DFT results

Formula; Symmetry; Case; Method; Result
GaAlPt₂Hf₄; Pmmm, orthorhombic; 1 + 1 superlattice; DFT (LDA); calculated band gap 0.00 eV
InS; -; two-dimensional crystal, two layers, turned 180°, S over a hollow; vdW-DF-cx; ionization potential 5.96 eV
PbCl₂; P4₂/mnm, tetragonal; -; LDA (VWN); mh* (harmonic average over directions) 1.339 m₀
NbTiCN; P3m1, trigonal; -; DFT (LDA); formation energy from the elements -1.25 eV per atom
FeI2; -; sheet, two layers, parallel, I over Fe; rev-vdW-DF2; "a-axis lattice constant 3.957 Å; mean distance to the closest neighbouring atom 2.803 Å; thickness between the outermost atoms 10.02 Å; centre-to-centre interlayer spacing 6.773 Å"
Co₂Cu₂N; P4/mmm, tetragonal; -; DFT-PBE; "a-axis lattice constant 3.865 Å; lattice constant c 3.679 Å; density 7.823 g/cm3; mean distance to the closest neighbouring atom 2.043 Å; mean Cu–neighbor distance (2 nearest neighbors) 1.933 Å"
Ba₂F₂BrCl; P2₁/m, monoclinic; 2 + 2 superlattice; PET-MAD-S 1.6 (machine-learned potential); bulk modulus B0 42 GPa
MoWRe6; P-6m2; 1 + 1 superlattice; PET-OMAD-S (machine-learned potential); "Voigt–Reuss–Hill shear modulus 86.04 GPa; Young's modulus (Voigt–Reuss–Hill average) 236.5 GPa; second-order elastic constant C11 452.1 GPa; second-order elastic constant C12 285.5 GPa; second-order elastic constant C13 224.8 GPa; second-order elastic constant C33 455.0 GPa"
TiHfSiGe; Pmma, orthorhombic; 2 + 2 superlattice; DFT-PBEsol; formation energy from the elements -0.53 eV per atom
Na2GaAlO4; P-3m1; -; MACE-MPA-0 (machine-learned potential); average volume per atom 12.1 Å³/atom
AuAgSn2; Pmma; -; DFT-PBEsol; average volume per atom 22.5 Å³/atom
Cs2SnBr3Cl3; R3m; 1 + 1 superlattice; DFT-PBEsol; electron effective mass 0.42 m₀